compound  system  theory  remark  O K-edge NEXAFS onset shift referenced to the same atom without the defect [eV]  ΔE_centroid (O K-edge XAS, relative to the same atom without the defect) [eV]
a-In–Ga–Zn–O with cation ratio In:Ga:Zn = 1:2:1  O atom (neighbours Ga at 1.85 Å (which has 4 O), Ga at 1.95 Å (4 O), Ga at 1.97 Å (4 O); 2.09 Å from the defect) at an O vacancy (charge +2; the missing O was bonded to 2 Ga and 1 Zn; nearest metals Ga at 1.9 Å, Zn at 2.3 Å, Ga at 2.6 Å, Zn at 3.2 Å and Zn at 3.2 Å)  r2SCAN with half a core hole  such values missed their lab check; a learned potential made the glass  -0.59  -0.27